DFT results

LDA+SOC predicts that an Ag substitutional on Fe (AgFe) in AlFeCo₂ (space group Fm3̄m) (1 in every 8 substituted) has a D(E) averaged from about 0.4 eV below to about 0.4 eV above EF of 0.718 states/eV per atom, a cell spin magnetic moment of 33.9 μ_B, a max. atomic spin moment ms of 2.665 μ_B and a highest atom-resolved orbital moment mL in absolute value of 0.054 μ_B. r2SCAN gives the (10-10) surface of La2Pd6Sn (space group P-3m1) (9.9 Å film) an avg. NN distance rNN of 2.694 Å, a slab thickness between the outermost nuclei of 8.155 Å and a shortest interatomic distance of 2.571 Å. WC gives the (010) surface of TiLi₂O₃ (space group C2/c) (12.8 Å thick layer) (remark: doubtful: it includes the strain energy of another functional's geometry) a γ_surf of 2.24 J/m². HSE06 predicts that the (010) surface of Al₂BAs₃ (space group Imm2) (17.1 Å thick layer) has an ionization energy of 5.05 eV. HSE06 gives a (0001)-oriented film of Ni₃Ta (t ≈ 13 Å, outermost Ni atoms replaced with Fe) (remark: doubtful: the result may owe much to the strain of another method's geometry) a D(E) averaged from about 0.2 eV below to about 0.2 eV above EF of 0.329 states/eV per atom and a spin polarisation near the Fermi level of -13.37 %. r2SCAN gives the neutral Mg vacancy (VMg) in Rh₂MgSi (space group Cmcm) (24-atom supercell, referenced to the pure elements) an E_f of 2.73 eV. optB88-vdW gives LaPt2Au2 (space group Immm) (remark: doubtful: it includes the strain energy of another functional's geometry) a formation energy of -0.62 eV/atom. r2SCAN gives HgAg₂SiOTeSe₂ (space group Cm) an electron effective mass m* of 0.15 m₀. r²SCAN+rVV10+SOC predicts that neutral antisite Ir on the Au sublattice (Ir_{Au}) in AuIrV₆ (space group Pm3̄) (32-atom supercell, referenced to the pure elements) has an E_f of -1.88 eV. sX-LDA predicts that H₂HgNCl (space group Pmma) has a theoretical smallest valence-to-conduction band gap at the same k-point of 3.490 eV. r²SCAN+rVV10 predicts that the (001) surface of pyrite-type FeTe2 (space group Pa-3) (12.4 Å film) has an EA of 4.51 eV. HSE06 gives the (101) surface of RhCa₂ (space group I4/mcm) (11.5 Å thick layer) a D(E) averaged from about 0.2 eV below to about 0.2 eV above EF of 0.481 states/eV per atom. HSE06 predicts that Fe substituting for Sn in BaAg2SnSe3Te (space group P1) (1 in 4) (remark: doubtful: the moment doesn't fit the electron count, so bands are partly filled on this k-mesh) has a theoretical widest gap in the density of states around EF of 0.734 eV, a theoretical occupied-unoccupied gap of 0.000 eV, a cell spin magnetic moment of 4.762 μ_B and a max. atomic spin moment ms of 3.861 μ_B. PBEsol predicts that the neutral Sb vacancy (VSb) in BaLiSb (space group P6₃/mmc) (24 atoms per supercell) has a mean outward NN displacement Δr around the defect of 0.047 Å and a displacement d_max of the most displaced host atom of 0.065 Å. PBEsol predicts that GaAl₂In₂P₃S₃ (space group Pmm2) has an incompressibility of 47 GPa. MACE-MPA-0 (machine-learned potential) gives the (100) surface of BiSr₂RbO₅ (space group Immm) (8.5 Å thick layer) a γ_surf of 0.60 J/m². r2SCAN gives the neutral In vacancy (VIn) in BiAu₂In (space group Pm) (24 atoms per supercell) a mean outward NN displacement Δr around the defect of 0.198 Å and a displacement d_max of the most displaced host atom of 0.380 Å. PBEsol predicts that the (100) surface of Pt2Cu5Ge (space group Pbam) (10.5 Å film) has a workfunction of 4.74 eV. r2SCAN predicts that the (110) surface of CaSr₈ (space group I4/mmm) (17.6 Å thick layer) has a D(E) averaged from about 0.2 eV below to about 0.2 eV above EF of 1.256 states/eV per atom. r²SCAN+SOC gives the (100) surface of TaNbC2 (space group P4/nmm) (6.3 Å film) a theoretical electronic band gap of 0.00 eV. PBEsol predicts that GaNiTa (space group I4mm) has a C13 of 165.6 GPa, a C33 of 246.5 GPa, a C44 of 120.9 GPa, a Poisson's ratio from the Hill-averaged bulk and shear moduli of 0.323, a polycrystalline P-wave velocity of 4.919 km s⁻¹ and a polycrystalline shear wave velocity of 2.517 km s⁻¹. WC predicts that BiY₄Te₂S (space group Imma) (remark: doubtful: it includes the strain energy of another functional's geometry) has an excess enthalpy over a mechanical mixture of Cmmm Y₄BiTe₃ and Cmmm Y₄BiS₃ of 88.99 meV atom⁻¹. rVV10 predicts that a S substitutional on Se (SSe) (site 2 of 4) in WTaSe₂Te₂ (space group P3m1) (1 in every 12 substituted) has a D(E) averaged from about 0.4 eV below to about 0.4 eV above EF of 0.446 states/eV per atom. HISS gives AlTaB (space group Cmcm) a D(E) averaged from about 0.2 eV below to about 0.2 eV above EF of 0.242 states/eV per atom.